Computed values

At the DD-PBE0 on HSE06 geometries level, Rh on Sn's site in rutile SnO2 (space group P42/mnm) (charge +1, spin 1, about D2h symmetry, nucleus: Sn with 6 O at 2.05 to 2.10 Å, 3.2 Å from the atom with the most spin, mean of 2 alike) (remark: the isotropic part lacks core polarization) shows an a<sub>iso</sub>(¹¹⁹Sn) of 51.7 MHz and an axial component b of the tin-119 hyperfine tensor (A∥ = A<sub>iso</sub> + 2b) of 0.63 MHz.